Calculated properties

atomic oxygen adsorbed on ruthenium (0001) with oxygen preadsorbed at 9.8 atoms/nm², 1.02 nm² cell / rev-vdW-DF2 / shortest bond from adsorbate O to surface Ru 2.02 Å